Calculated properties

Formula & Symmetry & Functional & Remark & Enthalpy of formation [eV/atom] \\
\hline
Ti6PdSb & Pm-3 & LDA & - & -0.44 \\
LiMgRh2Zn2 & P1 & optPBE-vdW & doubtful: it includes the strain energy of another functional's geometry & -0.36 \\